MACE-MPA-0 (machine-learned potential) predicts that Y<sub>2</sub>MnV<sub>3</sub>Al<sub>4</sub>C<sub>2</sub> (space group Fmmm) (remark: not the ground state) has a lowest zone-center optical phonon frequency (negative if imaginary) of 51.61 cm-1.